formula  symmetry  method  longitudinal speed of sound in a polycrystal [km/s]  transverse speed of sound in a polycrystal [km/s]  elastic Debye temperature [K]
MgSnF6 (magnesium hexafluorostannate)  #225  PET-MAD-S 1.6 (machine-learned potential)  6.212  3.401  454.8
ZnCd3O8  R-3  DFT-PBEsol  5.414  2.604  384.7
ordered Zr0.5Ti1.5Pd  #38  DFT-HSE06  5.467  2.744  356.8
ordered Ba0.5Sr2.5MgAg2  #139  DFT-PBEsol  3.074  1.658  175.2
La2AlSi2  Immm  DFT-PBEsol  5.152  3.022  352.4
TiOs  R-3m  PET-OMAD-S (machine-learned potential)  5.338  2.941  401.6
K2CdF6  #225  DFT (LDA)  3.592  1.436  201.7
BeZnGe2P2As2  #1  DFT-PBEsol  5.690  3.365  411.4
Ir2CuPtAl4  #21  DFT-HSE06  5.438  2.958  410.5
YPt2In  #225  SevenNet-0 (machine-learned potential)  3.289  0.972  122.0
Sr2Zn3NiSi4N2  C222  DFT-PBEsol  5.782  3.166  417.4
NaBi2  #227  MACE-MPA-0 (machine-learned potential)  2.368  0.999  103.7
HfVTa4Nb4  #2  DFT-r2SCAN  4.407  1.947  249.9
Ga2B2AsPSb2  C2  PET-OMat-S+D3(BJ) (machine-learned potential)  5.331  3.111  382.1
Ba3GeO5  #215  DFT-PBEsol  4.457  2.093  264.0
ordered Ta0.5Nb0.5Rh2Al3  #139  DFT-PBEsol  6.196  3.412  467.6